Y2Rh2Si3 (Cmcm) by r²SCAN → volume-normalised absorption cross-section of a small spherical particle in water over 400–700 nm 16 μm²/μm³, volume-normalised absorption cross-section of a small spherical particle in water over 700–1350 nm 5.4 μm²/μm³
Sc2NS (P63/mmc) by HSE06 → computed energy gap 0.00 eV
Ca3NiSn3 (C2/m) by r²SCAN → plasma frequency 2.83 eV, RMS Fermi velocity 4.67 ×10⁵ m/s, ρ·λ 30.7 ×10⁻¹⁶ Ω m², min. plasma freq. 1.99 eV, ħω_p (max) 3.92 eV, ρλ along the most favorable axis 16.6 ×10⁻¹⁶ Ω m²
graftonite-type Mn3(PO4)2 (P21/c) by r²SCAN+U → Bader partial charge averaged over Mn sites 1.59 e, Bader partial charge averaged over P sites 3.87 e, Bader partial charge averaged over O sites -1.57 e
Cu14AuGe (Amm2) by r²SCAN → E_f 0.03 eV per atom
HfZr12In3 (P4/mmm) by r²SCAN → bulk modulus 98 GPa
CuAl (P21/m) by r²SCAN → imaginary dielectric function ε2 (interband only) at 3 eV 19, imaginary dielectric function ε2 (interband only) at 5 eV 6.1
MgPtO3 (Cmcm) by r²SCAN → cohesive energy including spin-orbit coupling 4.61 eV per atom